Computed values

## MnS [P6₃/mmc], ε = -2.4% along [112̄0], all other strain components zero
PET-OMat-S (machine-learned potential) results
energy difference ΔE with respect to the unstrained lattice: 2.676 meV atom⁻¹
stress along the uniaxial loading direction (positive for tension): -2.656 GPa

## MoSSe [P-6m2], -1.6% uniaxial strain along [1-100]
GFN1-xTB (tight binding) results
remark: doubtful: it relaxed to a cell whose proportions differ from the given one's by over 8%
energy difference ΔE with respect to the unstrained lattice: 1.998 meV atom⁻¹
stress along the uniaxial loading direction (positive for tension): -2.147 GPa

## CsRbCd₂F₆ [Fm3̄m], ε = +2% along [111], all other strain components zero
PW91 results
energy difference ΔE with respect to the unstrained lattice: 1.584 meV atom⁻¹
stress along the uniaxial loading direction (positive for tension): 1.470 GPa

## layered α-LiAlO₂, biaxial ε∥ = -0.75%, (0001) plane
rigid-ion Morse (force field) results
energy difference ΔE with respect to the unstrained lattice: 1.487 meV atom⁻¹
⟨σ∥⟩ (tension positive): -4.051 GPa

## sinoite (Si₂N₂O), +3% [010] uniaxial strain
SevenNet-0 (machine-learned potential) results
energy difference ΔE with respect to the unstrained lattice: 7.365 meV atom⁻¹
stress along the uniaxial loading direction (positive for tension): 6.473 GPa

## BiSbSTe₂, atomically thin sheet, +1.5% in-plane biaxial strain
MACE-MPA-0+D3(BJ) (machine-learned potential) results
energy difference ΔE with respect to the unstrained lattice: 2.748 meV atom⁻¹
avg. in-plane σ2D (tension > 0): 0.931 N/m

## Ba3Cd2As4 [C2/m], +1% biaxial strain in the (100) plane, other dimensions held
DFT (PBE) results
energy difference ΔE with respect to the unstrained lattice: 1.658 meV atom⁻¹
⟨σ∥⟩ (tension positive): 0.904 GPa

## zinc-blende GaAs [F4̄3m], biaxial ε∥ = +2.4%, (110) plane
PET-MAD-S 1.6 (machine-learned potential) results
energy difference ΔE with respect to the unstrained lattice: 10.88 meV atom⁻¹
⟨σ∥⟩ (tension positive): 3.112 GPa